Computed values

gas-phase ligand exchange Hf(N(CH3)2)3Cp + AlCl3 → Hf(N(CH3)2)3Cl + AlCpCl2 by ωB97X-D3(BJ) => Hf–C interatomic distance for the bond that reacts in the first reactant 2.51 Å, Mayer bond order of the first reactant's reacting hafnium–carbon bond 1.60, Hirshfeld charge q_Hf in reactant 1 0.63 e, R_Al–Cl (reacting bond in reactant 2) 2.07 Å, MBO(Al–Cl) for the reacting bond in the second reactant 1.27, Hirshfeld charge at the Al center of the second reactant 0.54 e
reactant complex of the gas-phase reaction Hf(CH3)2Cp2 + Si(OH)3(Si(OH)3) → Hf(Si(OH)3)(CH3)2Cp + Si(OH)3(cyclo[CHCHCHCHCH]), singlet; second reactant: a molecular model of an oxygen vacancy, which is an Si-Si bond; surface modeled: silica by ωB97X-D3(BJ) => length of the Hf–C bond that is cleaved in the reaction 2.49 Å, Hf-C MBO (bond broken on reaction) 1.76, scissile Si–Si bond distance 2.32 Å, Mayer bond order of the silicon–silicon bond that breaks during the reaction 0.89, Hf-Si bond distance (bond that forms during the reaction) 4.94 Å, Mayer bond order (MBO) of the Hf–Si bond created during the reaction 0.00